Calculated properties

compound & case & functional & result \\
\hline
gaseous BiMe⁺ & doublet, cation of: methylbismuth & ωB97X-D3(BJ) & Hirshfeld charge q(Bi) 0.93 e; Hirshfeld (stockholder) charge of the coordinated methyl group 0.07 e; Hirshfeld ρ$_{s}$(Bi) 0.95; Hirshfeld spin on the Me ligand 0.05 \\
gaseous BiBr3⁻ & doublet, anion of: bismuth tribromide & ωB97X-D3(BJ) & Hirshfeld charge q(Bi) 0.29 e; minimum Hirshfeld charge on a single Br atom -0.48 e; most positive stockholder (Hirshfeld) charge of any Br atom -0.32 e; Hirshfeld ρ$_{s}$(Bi) 0.83; per-atom Br Hirshfeld spin population 0.06 \\
gaseous BiH3⁺ & doublet, rearranged, cation of: bismuth trihydride & ωB97X-D3(BJ) & Hirshfeld charge q(Bi) 0.81 e; minimum Hirshfeld charge on a single H atom 0.00 e; most positive stockholder (Hirshfeld) charge of any H atom 0.10 e; Hirshfeld ρ$_{s}$(Bi) 0.95; lowest Hirshfeld spin population among the hydrogen atoms 0.01; highest Hirshfeld spin population among the hydrogen atoms 0.02 \\